Computed values

Within r2SCAN, Cd3Au2Cs2 in C2/m is found to have a width of hyperbolic range of 0.65 eV and a mean interband ε2 from 800 to 2500 nm of 29.